DFT results

Compound & Space group & System & Theory & Remark & Result \\
\hline
single W-for-Al substitution 2.1 Å under the mixed Al–Co termination of CoAl(110) & - & - & rev-vdW-DF2 & this method missed its lab check on pure metals & substitution energy E_sub (W on the Al site, elemental solid reference states) 0.94 eV; E_segr from a like site at 4.1 Å depth to this site (negative if exothermic) -0.57 eV \\
α-cristobalite SiO2(101) with 4.9 single silanols per nm² & - & O atom (in Cl2HMoO2; bonded to H and Mo; donating an H bond to O) of the adsorbed product of the step O-MoOCl3* + H2O → O-MoOCl2(OH)* + HCl (earlier: MoOCl4 binds at O-H and loses Cl as HCl), coverage 0.61 per nm² & PBEsol ΔSCF on r²SCAN+rVV10 geometries & not checked against measurements; the product may have lower forms & O 1s XPS chemical shift referenced to the O atom bonded to Mo in the free MoOCl4 molecule -1.64 eV \\
Ru(0001), with a quarter layer of O in hcp hollows (2×2) & - & N atom (bonded to 2 C and Hf; one of 2 alike) of intact adsorbed Hf(NMe2)4, coverage 0.99 per nm² & r²SCAN on r²SCAN+rVV10 geometries & - & initial-state Bader charge of N (no core hole) -1.28 e; q_Bader(N) with the core hole (hole charge included) -1.19 e; Bader electrons gained by the adsorbate upon core-hole creation (overestimates the charge transfer) 0.54 \\
amorphous HfO2 with 6.7 OH/nm² & - & reaction [C4H12NSi]* + Ru(tmm)(CO)3 → [C4H12NSi]Ru(tmm)(CO)2* + CO (Ru(tmm)(CO)3 = tricarbonyl(trimethylenemethane)ruthenium) at a full inhibitor layer of bis(dimethylamino)dimethylsilane (bound by SiMe2(NMe2)2 + H* → SiC4H12N* + C2H7N; 1.7 per nm²), less one molecule per cell,, 1.19 nm² supercell & r²SCAN+rVV10 & an unconfirmed saddle; one patch of a glass that a learned potential made & length of the reacting Ru–N bond in the transition-state structure 2.88 angstrom; length of the reacting Ru–C bond in the transition-state structure 2.67 angstrom \\
amorphous gallium-zinc oxide (1:1 Ga:Zn) & - & Ga atom (neighbours O at 1.87, 1.92, 1.99 and 2.21 Å; nearest metal Ga at 2.89 Å; 1.8 Å from the defect) with the most spin in its sphere at an O vacancy (charge +1; the missing O was bonded to 2 Ga and 1 Zn; nearest metals Ga at 1.8 Å, Zn at 2.0 Å, Ga at 2.7 Å, Ga at 3.5 Å and Ga at 3.6 Å) & HSE06 on r²SCAN geometries & not checked against measurements; a learned potential made the glass; this method's Ga and In couplings were 30 to 70% too small in two measured radicals; the isotropic part lacks core polarization; this form is never the stable one in HSE06 & isotropic hyperfine parameter for ⁶⁹Ga 2739 MHz; smallest-magnitude ⁶⁹Ga A-tensor principal value 2664 MHz; ⁶⁹Ga hyperfine principal value (intermediate in magnitude) 2665 MHz; principal ⁶⁹Ga HFCC (largest in magnitude) 2888 MHz \\
hexagonal La2O3 & P-3m1 & O interstitial (O_i), charge -1, spin 1/2, about C2h symmetry, nucleus: La with 8 O at 2.39 to 2.83 Å, 2.69 Å from the atom with the most spin, mean of 2 alike & DD-PBE0 on HSE06 geometries & this charge is never the stable one; the isotropic part lacks core polarization & isotropic HFCC for lanthanum-139 -17.6 MHz; anisotropic ¹³⁹La hyperfine coupling constant b (A∥ = a + 2b) 2.76 MHz \\
indium gallium zinc oxide InGaZnO4 & P2/m & F–F defect pair (F_O–F_i), Ga and Zn ordered in rows, charge 0, on the O site with 2 Ga at 1.89 to 1.90 Å and 2 Zn at 1.99 to 2.34 Å, atom: F with 1 Ga at 1.90 Å, 2 Zn at 1.95 to 2.16 Å, 1 F at 2.24 Å and 2 O at 2.35 to 2.36 Å, part of the defect & HSE06 ΔSCF on r²SCAN geometries & such values missed their lab check, which had only other elements & F 1s core-level shift with respect to F_O in the +1 charge state -1.36 eV \\
S segregated at the Σ9 (114)[1-10] symmetric tilt grain boundary in fcc Ir & - & 1.25 nm² per solute atom & DFT (PBEsol) & only its sign in r2SCAN was checked against measurements; the parted cell's thin grains changed as it relaxed & change in ideal work of separation per segregant atom, Rice-Wang thermodynamic model, segregant remaining at its as-fractured site (negative if embrittling) -3.20 eV \\
4H-SiC & P6_3mc & S-on-Si substitution (SSi), lowest formation energy configuration for each q & DFT (r2SCAN) & not checked against measurements & defect relaxation volume in charge state +2 at EF = E_VBM -2.9 Å^3; ΔV_rel (q = +2, EF = EC) -2.2 Å^3; dE_f/dε_∥ ((001) biaxial strain, tension positive, charge state +2, EF = E_VBM) 3 meV/%; first derivative of the defect formation energy with respect to tensile strain, [100] uniaxial stress, q = +2, Fermi level pinned at the top of the valence band 1 meV/% \\
CH3N(CH2)CH3(ads) on Ni(111) & - & - & r²SCAN+rVV10//rev-vdW-DF2 & the same calculation in rev-vdW-DF2 missed its lab check & ΔE_form with CH4, NH3 and H2 gases as the energy reference 2.22 eV \\
a single Rh adatom at an A step (with a square microfacet) of Cu(111) & - & - & transition-state theory on RPBE with r²SCAN+rVV10's prefactor & the same calculation in r2SCAN+rVV10 missed its lab check on barriers; the adatom is metastable, as it's lower once it enters or rearranges the surface & on-terrace surface-diffusion hopping rate per path at 25 °C 6.1e+10 s⁻¹ \\
H-terminated Si(110) (one H per top Si atom) with 3.2 H per nm² additionally adsorbed & - & reaction 1/2 H2(g) → H(surface), 1.25 nm² surface cell & RPBE//r²SCAN+rVV10 & r2SCAN+rVV10 missed its lab check on metals; a rebuilt layer, which a real surface needn't reach & mean ΔE_rxn from zero up to this coverage 0.17 eV; mean differential reaction energy over the coverage step from 1.6 per nm² to this coverage 0.07 eV \\